At the RPBE//rev-vdW-DF2 level, the reaction CH3OH* → CH3* + OH* on Ir(211) precovered with 1.6 (MeCp) per nm² (slab cell with a surface area of 1.82 nm²) (remark: not checked against measurements) shows a ΔE$_r$ (each adsorbed species calculated separately) of -1.08 eV.

According to r2SCAN, a Ga atom (bonded to 4 O; 3.56 Å from the defect) at an O vacancy with one H 2.5 Å away (charge +1; as H on metal; the missing O was bonded to 3 Ga; the metals nearest to the vacant site are Ga at 1.8 Å, Ga at 2.2 Å, Ga at 2.3 Å, Zn at 2.8 Å and Ga at 3.1 Å) in amorphous In-Ga-Zn oxide (In:Ga:Zn = 1:4:1) (remark: not checked against measurements; a learned potential made the glass; without the cell's charged background, about 0.2 eV higher per unit of positive charge; with the core hole its sign may differ) has an initial-state Ga 1s core-level shift (CLS) from the mean Ga binding energy in the defect-free film of -0.09 eV and a Ga 1s binding energy shift in the initial-state approximation, relative to the same atom without the defect of -0.32 eV.

At the B3LYP-D4/C-PCM level, Si–Ge bond cleavage in SiH$_2$(GeH$_3$)-GeH$_3$ (a cluster model of SiGe) by HF$_2$⁻ in aqueous solution (no additional explicit waters, 1 M etchant, associative pathway) (remark: this method missed its lab check; with so few waters the barrier may be far off; ωB97M-V's barriers for Ge and SiGe are far above those from measured etch rates) shows a free energy difference at 25 °C between the two points that fix the ωB97M-V barrier (upper minus lower) of 91.1 kJ mol⁻¹.

At the DD-RSH-CAM level, the point defect Sb$_{Zn}$ in zinc-blende ZnS in F$\bar{4}$3m shows a (-1/0) level relative to the valence band maximum of 3.37 eV and a (-1/0) level's depth below the conduction band minimum of 0.73 eV.

At the r²SCAN ΔSCF level, an O atom (bonded to 2 Ti at 1.92 to 1.94 Å and 1 Hf at 2.10 Å; bonded to the added Ti; 2.0 Å into the monoclinic HfO2(010) from the electrode's outer plane) at Ti on Hf's site (2.9 Å into the monoclinic HfO2(010) from the electrode's outer plane) in a stack of metal-insulator-metal stack of monoclinic (010) HfO$_2$ with (001) TiN electrodes and an additional oxygen dose of 7.5 × 10¹⁴ atoms/cm² (remark: atoms' shifts narrowly missed their lab check; one small model of the interface; the oxide's binding energies are probably too high) shows an O 1s CEBE (zero at E$_F$, scale calibrated to one measured line) of 530.00 eV.

At the PBEsol level, the band of the Si-O stretch of OH bonded to Si (mixed with the motion of the slab's own bonds; the higher in wavenumber of 2 such; 2 modes per cell) at the reacting site after the step O-Ru(C5H5)* + HCOOH → O-Ru(O2CH)* + CpH (earlier: RuCp2 binds at O-H and loses Cp as CpH) on Q³ α-cristobalite SiO$_2$(101) surface (4.9 SiOH nm⁻²) (1.6 nm² per periodic cell) (remark: such values missed their lab check in r2SCAN+rVV10; the product may have lower forms) shows a harmonic vibrational frequency (intensity-weighted average) of 962 cm-1.

According to HSE06, the point defect Al$_{Ge}$ in alpha-quartz GeO$_2$ in P3$_1$21 (charge +1, spin 1, about C2 symmetry, nucleus: O with 2 Ge at 1.72 to 1.76 Å, 2.74 Å from the atom with the most spin, mean of 2 alike) has a ¹⁷O isotropic hyperfine coupling constant of -2.20 MHz, an anisotropic ¹⁷O hyperfine coupling constant b (A∥ = a + 2b) of -3.89 MHz, a ¹⁷O quadrupolar coupling constant C$_Q$ of -7.52 MHz, an EFG asymmetry (V$_{xx}$ − V$_{yy}$)/V$_{zz}$ of 0.44, an integrated spin magnetization in the atom's Voronoi volume of 0.040 electrons and an integrated s spin density inside the atomic PAW sphere of 0.001 electrons.

At the CCSD(T)//ωB97X-D3(BJ) level, the gas-phase dissociation MgCl(NHtBu) → Mg(NHtBu) + Cl (remark: not checked against measurements) shows a BDE at 0 K of 4.89 eV.

According to RPBE//rev-vdW-DF2, atomic H adsorbed on Si-terminated PtSi(011) (axes b < a < c) precovered with 3.8 CH2CHCH2 per nm² (1.58 nm² cell) (remark: the same calculation in rev-vdW-DF2 missed its lab check on clean surfaces) has a H$_2$(g)-referenced formation energy of -0.40 eV and a change in adsorbate binding energy from the clean surface (positive = weakened, negative = strengthened) of 0.19 eV.

According to ωB97X-D3(BJ), the reactant complex of the gas-phase protolysis MoOF₄ + (CH₃)₂NNH₂ → MoO(CH₃N(CH₃)NH)F₃ + HF (singlet) has a H-F bond distance (bond that forms during the reaction) of 2.11 Å and a bond order (Mayer) of the H–F bond formed on going from reactants to products of 0.00.

At the HSE06 on r²SCAN geometries level, an O atom (bonded to 2 In, 1 Ga and 1 Zn; 2.73 Å from the defect) at interstitial H (charge +1; as a hydroxyl; nearest metals Zn at 2.3 Å, Zn at 2.4 Å, Zn at 2.5 Å, Ga at 2.6 Å and In at 2.9 Å) in InGaZnO$_4$ (amorphous, quench rate = 3 K/ps) (remark: such values missed their lab check; a learned potential made the glass; includes a lasting rearrangement of the glass) shows an oxygen-17 quadrupolar coupling C_Q of 3.28 MHz.

According to rev-vdW-DF2, MoBr$_4$* + H* → MoBr$_3$* + HBr* over the Mo/Si-terminated (110) face of tetragonal MoSi$_2$ (remark: this method missed its lab check; the saddle is only one stage's, and another may be higher; DFT didn't follow the whole path; the saddle is mainly another motion than the bond's breaking) has an energy barrier measured from the isolated adsorbed reactants of 2.00 eV.